Calculated properties

Q: What does r2SCAN+rVV10 give for orthorhombic sodium lithium mercury bromide (NaLiHgBr4) (Imma)?
A: The shortest Hg–Br bond length is 2.64 Å, the shortest Li–Br bond length is 2.71 Å and the shortest Na–Br bond length is 2.86 Å.

Task: estimate the DFT (r2SCAN) result for rhombohedral gallium rhodium oxide (GaRhO3) (R-3).
Answer: Ga 4s orbital occupancy per atom 0.5, centre of gravity of the occupied Ga 4s states with respect to the top of the valence band -7.05 eV, Ga 4p orbital occupancy per atom 0.7, centre of gravity of the occupied Ga 4p states with respect to the top of the valence band -5.45 eV, Rh 4d orbital occupancy per atom 7.3 and centre of gravity of the occupied Rh 4d states with respect to the top of the valence band -2.15 eV

Task: estimate the DFT (r2SCAN) result for tetragonal Mo-Sn compound MoSn2 (I4/mcm) (remark: metallic, and in good metals electrons carry most of the heat).
Answer: κel at 300 K from the Wiedemann–Franz relation 30 W/m·K, bulk modulus divided by modulus of rigidity 1.51, longitudinal speed of sound 5.19 km s⁻¹, transverse acoustic velocity 3.07 km s⁻¹, Debye velocity 3.40 km s⁻¹, Debye temperature 369 K and minimum phonon thermal conductivity 0.83 W/m·K

Task: estimate the DFT (r2SCAN) result for Sr2Zn5Ga (Cmcm).
Answer: Im ε_inter at ħω = 0.5 eV 105, Im ε_inter at ħω = 0.75 eV 62, Im ε_inter at ħω = 1 eV 47, Im ε_inter at ħω = 1.25 eV 28, Im ε_inter at ħω = 1.5 eV 19 and Im ε_inter at ħω = 2 eV 17

Task: estimate the DFT (r2SCAN) result for hexagonal hafnium nickel antimonide (Hf6NiSb2) (P-62m).
Answer: DOS(EF) 0.54 per eV per atom

Task: estimate the DFT (r2SCAN) result for V2Pd8Ge (Immm).
Answer: shortest Pd–Ge bond length 2.38 Å, shortest Pd–Pd distance 2.66 Å and shortest V–Pd bond length 2.67 Å

Task: estimate the DFT (r2SCAN) result for CaMgTi2O6 (C2/c).
Answer: Eg (r2SCAN, no SOC) 4.53 eV

Task: estimate the DFT (r2SCAN) result for monoclinic K3VMo3O13·2H2O (C2/m).
Answer: ΔE(VB1–VB2) 0.03 eV

Q: What does DFT (r2SCAN) give for orthorhombic Ba-Pt-Cu-Al compound BaPtCuAl5 (Imm2)?
A: The heat of formation is -0.58 eV per atom.

Task: estimate the DFT (r2SCAN) result for KEr(SeO4)2 (P-3).
Answer: O 2p orbital occupancy per atom 4.9 and centre of gravity of the occupied O 2p states with respect to the top of the valence band -1.96 eV

Q: What does DFT (r2SCAN) give for tetragonal lanthanum platinum gallium silicide (LaPtGa2Si) (I4mm) (remark: metallic, and in good metals electrons carry most of the heat)?
A: The bulk modulus divided by modulus of rigidity is 2.00, the longitudinal speed of sound is 4.45 km s⁻¹, the transverse acoustic velocity is 2.44 km s⁻¹, the Debye velocity is 2.72 km s⁻¹, the Debye temperature is 300 K and the minimum phonon thermal conductivity is 0.72 W/m·K.

Q: What does DFT (r2SCAN) give for cubic perovskite MgKCl3?
A: The mean Bader effective charge QB of K is 0.90 e, the mean Bader effective charge QB of Mg is 1.75 e and the mean Bader effective charge QB of Cl is -0.88 e.

Task: estimate the DFT (r2SCAN) result for AgCuS4 (P2/c).
Answer: stiffness coefficient c46 -5.1 GPa

Task: estimate the DFT (r2SCAN) result for trigonal Ba-Mg-Au-Zn compound Ba3Mg2Au4Zn2 (P-3m1).
Answer: Im ε_inter at ħω = 0.5 eV 56, Im ε_inter at ħω = 0.75 eV 40, Im ε_inter at ħω = 1 eV 30, Im ε_inter at ħω = 1.25 eV 28, Im ε_inter at ħω = 1.5 eV 21 and Im ε_inter at ħω = 2 eV 13

Q: What does DFT (r2SCAN) give for monoclinic Ni-Pt-Zn compound Ni2Pt2Zn3 (C2/m)?
A: The calculated electronic band gap is 0.00 eV.

Q: What does DFT (r2SCAN) give for orthorhombic Ba-Mg-In compound Ba2MgIn (Cmcm)?
A: The partial DOS of Ba 5d states at EF per eV and Ba atom is 0.75, the partial DOS of In 5s states at EF per eV and In atom is 0.023 and the partial DOS of In 5p states at EF per eV and In atom is 0.46.